{"formula": "NiMnO2(OH)", "sg": "Cmc21", "xc": "r2SCAN+U shifted to the HSE06 gap", "refractive index at long wavelengths": 2.04, "electronic permittivity": 4.16, "refractive index at 589 nm": 2.10, "birefringence at long wavelengths": 0.226, "birefringence at 589 nm": 0.259, "Abbe number": 24}
{"formula": "cubic barium cerium oxide", "xc": "r2SCAN shifted to the HSE06 gap", "refractive index at long wavelengths": 2.03, "electronic permittivity": 4.11, "refractive index at 589 nm": 2.08, "Abbe number": 29, "onset of direct absorption at 1 per μm [eV]": 4.92, "calculated onset above band gap [eV]": 0.65}
{"formula": "As2 K1 O8 Ta1", "sg": "C2/m", "xc": "r2SCAN shifted to the HSE06 gap", "refractive index at long wavelengths": 1.74, "electronic permittivity": 3.02, "refractive index at 589 nm": 1.77, "birefringence at long wavelengths": 0.040, "birefringence at 589 nm": 0.040, "Abbe number": 36}
{"formula": "C16H20ClNO2", "sg": "P-1", "xc": "r2SCAN+rVV10 shifted to the HSE06 gap", "refractive index at long wavelengths": 1.71, "electronic permittivity": 2.92, "refractive index at 589 nm": 1.74, "birefringence at long wavelengths": 0.206, "birefringence at 589 nm": 0.236, "Abbe number": 31}
{"formula": "C2H8AgClN2O4", "sg": "P21/c", "xc": "r2SCAN+rVV10 shifted to the HSE06 gap", "refractive index at long wavelengths": 1.69, "electronic permittivity": 2.84, "refractive index at 589 nm": 1.71, "birefringence at long wavelengths": 0.009, "birefringence at 589 nm": 0.011, "Abbe number": 52}
{"formula": "Sr2V(PO4)3", "sg": "C2/c", "xc": "r2SCAN shifted to the HSE06 gap", "refractive index at long wavelengths": 2.04, "electronic permittivity": 4.16, "refractive index at 589 nm": 2.38, "birefringence at long wavelengths": 0.103, "birefringence at 589 nm": 0.212, "onset of direct absorption at 1 per μm [eV]": 2.28}
{"formula": "Al1 Ba2 Te5 Y1", "sg": "Cmc21", "xc": "r2SCAN+rVV10 shifted to the HSE06 gap", "refractive index at long wavelengths": 2.63, "electronic permittivity": 6.89, "refractive index at 589 nm": 2.93, "birefringence at long wavelengths": 0.065, "birefringence at 589 nm": 0.159, "onset of direct absorption at 1 per μm [eV]": 1.98}
{"formula": "Al4 Cr2 O12 Zn3", "sg": "C2/m", "xc": "r2SCAN+U shifted to the HSE06 gap", "refractive index at long wavelengths": 1.85, "electronic permittivity": 3.42, "refractive index at 589 nm": 1.87, "birefringence at long wavelengths": 0.047, "birefringence at 589 nm": 0.051, "Abbe number": 50}
{"formula": "Cs3 Pr1 Se6 Sm2", "sg": "C2/m", "xc": "r2SCAN+rVV10 shifted to the HSE06 gap", "refractive index at long wavelengths": 2.29, "electronic permittivity": 5.23, "refractive index at 589 nm": 2.45, "birefringence at long wavelengths": 0.089, "birefringence at 589 nm": 0.127, "Abbe number": 9.6}
{"formula": "Sc1 Te2 Tl1", "sg": "R-3m", "xc": "r2SCAN+rVV10 shifted to the HSE06 gap", "refractive index at long wavelengths": 3.20, "electronic permittivity": 10.2, "refractive index at 589 nm": 4.08, "birefringence at long wavelengths": 0.109, "birefringence at 589 nm": 0.292, "onset of direct absorption at 1 per μm [eV]": 1.70}
{"formula": "Ag1 B1 S2", "sg": "I-42d", "xc": "r2SCAN shifted to the HSE06 gap", "refractive index at long wavelengths": 2.60, "electronic permittivity": 6.74, "refractive index at 589 nm": 2.73, "birefringence at long wavelengths": 0.097, "birefringence at 589 nm": 0.106, "Abbe number": 17}
{"formula": "NaBaP3O9·3H2O", "sg": "P-1", "xc": "r2SCAN shifted to the HSE06 gap", "refractive index at long wavelengths": 1.53, "electronic permittivity": 2.33, "refractive index at 589 nm": 1.54, "birefringence at long wavelengths": 0.032, "birefringence at 589 nm": 0.032, "Abbe number": 81}
{"formula": "Ac1 Fe1 I1 O6", "sg": "P312", "xc": "r2SCAN shifted to the HSE06 gap", "refractive index at long wavelengths": 2.51, "electronic permittivity": 6.31, "birefringence at long wavelengths": 0.592, "birefringence at 589 nm": 1.384, "onset of direct absorption at 1 per μm [eV]": 1.47, "calculated onset above band gap [eV]": 0.31}
{"formula": "K2 P2 S7 V1", "sg": "C2/m", "xc": "r2SCAN+rVV10 shifted to the HSE06 gap", "refractive index at long wavelengths": 2.17, "electronic permittivity": 4.70, "refractive index at 589 nm": 2.38, "birefringence at long wavelengths": 0.226, "birefringence at 589 nm": 0.442, "onset of direct absorption at 1 per μm [eV]": 2.13}
{"formula": "Bi1 F7 Pt1", "sg": "P21/c", "xc": "r2SCAN shifted to the HSE06 gap", "refractive index at long wavelengths": 1.78, "electronic permittivity": 3.16, "refractive index at 589 nm": 1.82, "birefringence at long wavelengths": 0.032, "birefringence at 589 nm": 0.039, "Abbe number": 27}
{"formula": "Ba2ZnB6O12", "sg": "P-1", "xc": "r2SCAN shifted to the HSE06 gap", "refractive index at long wavelengths": 1.64, "electronic permittivity": 2.71, "refractive index at 589 nm": 1.66, "birefringence at long wavelengths": 0.085, "birefringence at 589 nm": 0.088, "Abbe number": 69}